r2SCAN+U gives tetragonal Mn<sub>2</sub>CoZnMgLiO<sub>8</sub> (#78) (element: Li) an average binding energy per Li atom of 4.83 eV, a mean deinsertion voltage from the starting composition to the Li-free host of 4.83 V, a ΔV/V<sub>0</sub> on Li insertion (V<sub>0</sub> = volume of the Li-free host) of 0.0 %, an energy above the convex hull of competing phases for the host emptied of all lithium of 89 meV per atom and a maximum strain on full Li extraction of 0.0 %.